DFT results

According to PBEsol, diffusion of the pair of substitutional C and a vacancy on Si sites along the (114)[1-10] symmetric tilt grain boundary in C11b WSi2 (remark: not checked against measurements) has an energy of the defect at the boundary minus that of the same defect in bulk WSi2 of -3.19 eV.